According to RPBE on rescaled r2SCAN geometries, a free-standing 3.03 nm thick (111) film of IrAl in Pm-3m (35 atomic layers, both faces Al-terminated, 300 K, current along [1-21]) (remark: not checked against measurements) has a conductance per unit width in the ballistic limit (Fermi energy shifted by -0.2 eV) of 14.2 G₀/nm, a conductance per unit width in the ballistic limit (Fermi energy shifted by -0.1 eV) of 12.2 G₀/nm, a conductance per unit width in the ballistic limit (Fermi energy shifted by +0.1 eV) of 11.8 G₀/nm and a conductance per unit width in the ballistic limit (Fermi energy shifted by +0.2 eV) of 12.4 G₀/nm.
At the PBEsol + non-self-consistent spin-orbit coupling on rescaled r2SCAN geometries level, a free-standing 0.48 nm thick (0001) film of MoP in P-6m2 (3 atomic layers, both faces Mo-terminated, 300 K, current along [1-100]) (remark: not checked against measurements) shows a ballistic conductance normalised to width of 7.53 G₀/nm, a Sharvin conductance per unit cross section G_Sh/A of 1.23 ×10¹⁵ S/m², a ballistic conductance per unit area relative to bulk of 1.99 and a conductivity relative to bulk at the same constant relaxation time of 1.58.
At the RPBE on rescaled r2SCAN geometries level, a free-standing 2.34 nm thick (001) film of TiSi2 (titanium silicide) in Fddd ([1-10] transport at 300 K, thickness of 11 atomic layers, lattice parameters ordered a < b < c) (remark: not checked against measurements) shows a conductance per unit width in the ballistic limit (Fermi energy shifted by -0.2 eV) of 14.6 G₀/nm, a conductance per unit width in the ballistic limit (Fermi energy shifted by -0.1 eV) of 13.1 G₀/nm, a conductance per unit width in the ballistic limit (Fermi energy shifted by +0.1 eV) of 13.1 G₀/nm and a conductance per unit width in the ballistic limit (Fermi energy shifted by +0.2 eV) of 14.4 G₀/nm.
According to RPBE on rescaled r2SCAN geometries, a free-standing 3 nm thick (110) film of Ir in Fm-3m (22 atomic layers thick, [1-10] transport direction, T = 300 K) (remark: not checked against measurements) has a ballistic conductance normalised to width of 58.4 G₀/nm, a Sharvin conductance per unit cross section G_Sh/A of 1.50 ×10¹⁵ S/m², a ballistic conductance per unit area relative to bulk of 0.750 and a conductivity relative to bulk at the same constant relaxation time of 0.603.
At the RPBE on rescaled r2SCAN geometries level, a free-standing 0.7 nm thick (10-10) film of Ru in P63/mmc (6 atomic layers, both faces Ru-terminated and cut 0.78 Å above the next layer, with 8.7 N atoms/nm² adsorbed in an ordered layer on the top face, 300 K, current along [0001]) (remark: not checked against measurements; functionals differ widely on its moments) shows a conductance per unit width in the ballistic limit (Fermi energy shifted by -0.2 eV) of 5.03 G₀/nm, a conductance per unit width in the ballistic limit (Fermi energy shifted by -0.1 eV) of 6.21 G₀/nm, a conductance per unit width in the ballistic limit (Fermi energy shifted by +0.1 eV) of 6.89 G₀/nm and a conductance per unit width in the ballistic limit (Fermi energy shifted by +0.2 eV) of 7.38 G₀/nm.
According to RPBE on rescaled r2SCAN geometries, a free-standing 0.78 nm thick (111) film of Ru-Al compound RuAl in Pm-3m (9 atomic layers thick, Al-terminated top and bottom, top side covered with 6.5 ordered H adatoms per nm², current in the [10-1] direction at 300 K) (remark: not checked against measurements) has a ballistic conductance normalised to width of 5.80 G₀/nm, a Sharvin conductance per unit cross section G_Sh/A of 0.572 ×10¹⁵ S/m², a ballistic conductance per unit area relative to bulk of 0.431, a conductivity relative to bulk at the same constant relaxation time of 0.270 and a ballistic conductance normalised by that of the bare film for the same transport direction of 1.13.
At the PBEsol on rescaled r2SCAN geometries level, a free-standing 0.67 nm thick (110) film of W in Im-3m (3 atomic layers, with 7 H atoms/nm² adsorbed in an ordered layer on the top face, 300 K, current along [1-1-1]) (remark: not checked against measurements) shows a ballistic conductance normalised to width of 10.5 G₀/nm, a Sharvin conductance per unit cross section G_Sh/A of 1.22 ×10¹⁵ S/m², a ballistic conductance per unit area relative to bulk of 1.28, a conductivity relative to bulk at the same constant relaxation time of 0.888 and a ballistic conductance normalised by that of the bare film for the same transport direction of 0.818.
At the r2SCAN level, a free-standing 0.47 nm thick (110) film of Nb in Im-3m (2 atomic layers thick, [001] transport direction, T = 300 K) (remark: not checked against measurements) shows a ballistic conductance normalised to width of 12.7 G₀/nm, a Sharvin conductance per unit cross section G_Sh/A of 2.10 ×10¹⁵ S/m², a ballistic conductance per unit area relative to bulk of 1.10 and a conductivity relative to bulk at the same constant relaxation time of 1.10.
According to RPBE on rescaled r2SCAN geometries, a free-standing 1.39 nm thick (110) film of Cu in Fm-3m (11 atomic layers thick, [001] transport direction, T = 300 K) (remark: not checked against measurements) has a ballistic conductance normalised to width of 16.7 G₀/nm, a Sharvin conductance per unit cross section G_Sh/A of 0.905 ×10¹⁵ S/m², a ballistic conductance per unit area relative to bulk of 0.861 and a conductivity relative to bulk at the same constant relaxation time of 0.772.
At the PBEsol on rescaled r2SCAN geometries level, a free-standing 0.61 nm thick (100) film of Al-Sc compound Al3Sc in Pm-3m (3 atomic layers thick, Al-terminated top and bottom, top side covered with 6 ordered O adatoms per nm², current in the [011] direction at 300 K) (remark: not checked against measurements) shows a conductance per unit width in the ballistic limit (Fermi energy shifted by -0.2 eV) of 4.48 G₀/nm, a conductance per unit width in the ballistic limit (Fermi energy shifted by -0.1 eV) of 4.36 G₀/nm, a conductance per unit width in the ballistic limit (Fermi energy shifted by +0.1 eV) of 3.29 G₀/nm and a conductance per unit width in the ballistic limit (Fermi energy shifted by +0.2 eV) of 3.40 G₀/nm.
According to PBEsol on rescaled r2SCAN geometries, a free-standing 0.78 nm thick (001) film of MoSi2 (molybdenum silicide) in I4/mmm (conduction along [010] at 300 K, slab of 6 atomic layers cleaved to leave Si 1.29 Å above the underlying Mo plane on each face, ordered array of 9.7 Cl adatoms per nm² on the upper face) (remark: not checked against measurements; the adsorbed atoms are so close that they probably repel and overlap) has a ballistic conductance normalised to width of 6.43 G₀/nm, a Sharvin conductance per unit cross section G_Sh/A of 0.639 ×10¹⁵ S/m², a ballistic conductance per unit area relative to bulk of 5.43 and a conductivity relative to bulk at the same constant relaxation time of 3.17.
According to PBEsol on rescaled r2SCAN geometries, a free-standing 2.83 nm thick (110) film of Cu-Al compound CuAl2 in I4/mcm ([1-1-1] transport at 300 K, 27 atomic layers, two Al-terminated surfaces with an as-cut outer Al–Cu interlayer distance of 0.77 Å) (remark: not checked against measurements) has a ballistic conductance normalised to width of 32.5 G₀/nm, a Sharvin conductance per unit cross section G_Sh/A of 0.889 ×10¹⁵ S/m², a ballistic conductance per unit area relative to bulk of 0.904 and a conductivity relative to bulk at the same constant relaxation time of 0.772.